According to r²SCAN+rVV10//rev-vdW-DF2, RuCl4* + H* → RuCl3* + HCl* on Al-terminated RuAl(100) (remark: this method puts whole depositions too far uphill; a bond is so stretched that an adsorbate may be little more than its pieces) has a reaction energy relative to isolated adsorbed species, without coadsorbate interactions of 1.75 eV. According to B2GP-PLYP-D3(BJ)//ωB97X-D3(BJ), the gas-phase dissociative ionization e⁻ + GaCl(NEtMe) → Ga(NEtMe)⁺ + Cl + 2 e⁻ (remark: not checked against measurements) has a thermodynamic threshold (T = 0 K) of 9.81 eV. At the ωB97M-V/SMD//B3LYP-D4 level, the third intermediate in the aqueous cleavage of the Si-O bond of SiF2-O in the ring SiF2O(SiH2O)3 (a cluster model of SiO2) by acid hydrolysis with H3O⁺ (3 further explicit waters, etchant at 1 mol/L, associative path; at this point: adduct) shows a Wiberg bond index (WBI) for the Si-O bond to the departing group of 0.37, a central Si atomic charge (IAO) of 2.00 e and a q$_{IAO}$(leaving O) of -0.83 e. According to rev-vdW-DF2//r²SCAN+rVV10, the reaction Mo(C6H6)2 → Mo(C6H6)* + C6H6 at a full inhibitor layer of acetylacetone (enol) (bound by Hacac + NH2* → C5H7O2* + NH3; 3.4 per nm²), less one molecule per cell, on non-crystalline Si$_3$N$_4$ with 4.3 surface NH$_2$ and 4.3 surface NH per square nanometer (1.16 nm² cell) (remark: not checked against measurements; a structure isn't fully relaxed; an unconfirmed saddle; its edge-sharing tetrahedra may be unusually reactive; one patch of a glass that a learned potential made; the slab has a lower form) has a transition-state energy relative to the separated reactants of 1.75 eV and a transition-state energy difference between the inhibited and uninhibited surfaces (inhibited − uninhibited, each at its best site) of 0.38 eV.